Simulation summary

| Formula | Case | Method | Remark | Site-averaged Ti polar displacement δa [Å] | Mean polar off-centring of titanium along the b axis [Å] | Polar displacement parallel to c averaged over titanium sites [Å] |
|---|---|---|---|---|---|---|
| rutile TiO2 supercell (12 formula units) containing 1 oxygen vacancy and 2 Dy substituting for Ti | lowest arrangement found, stress-free, space group P1, the ideal rutile cell's axes a ≤ b | LDA | not checked against measurements; the rutile cell is partly reconstructed; the rutile cell can't hold a distortion that may lower it; undoped rutile TiO2 comes out much too soft; includes local shifts around the defects | 0.030 | 0.051 | 0.034 |